DFT results

When Cu1 In2 Pt2 Sb1 Zr3 (I-4m2) (temperature: 300, doping: 20) is calculated with r2SCAN with spin-orbit coupling, the transport effective mass of electrons for n = 10²⁰ cm⁻³ at 300 K is 0.77 mₑ, the power factor S²σ at optimal electron doping at 300 K for a relaxation time of 10 fs is 5.9 μW/(cm K²), the doping-optimised n-type power factor along the most favourable axis at 300 K for a 10 fs scattering time is 8.5 μW/(cm K²), the p-type conductivity mass at 300 K and a doping level of 10²⁰ cm⁻³ is 1.39 mₑ, the p-type power factor maximised over carrier concentration at 300 K for a 10 fs scattering time is 8.9 μW/(cm K²) and the p-type PF_max (best axis, 300 K, τ = 10 fs) is 10.4 μW/(cm K²).
We ran r2SCAN with spin-orbit coupling on Ba3BiO5 (C2) (temperature: 300, doping: 20) and found that its transport effective mass of electrons for n = 10²⁰ cm⁻³ at 300 K is 0.47 mₑ, its power factor S²σ at optimal electron doping at 300 K for a relaxation time of 10 fs is 2.6 μW/(cm K²), its doping-optimised n-type power factor along the most favourable axis at 300 K for a 10 fs scattering time is 4.7 μW/(cm K²), its p-type conductivity mass at 300 K and a doping level of 10²⁰ cm⁻³ is 0.89 mₑ, its p-type power factor maximised over carrier concentration at 300 K for a 10 fs scattering time is 7.3 μW/(cm K²) and its p-type PF_max (best axis, 300 K, τ = 10 fs) is 11.2 μW/(cm K²).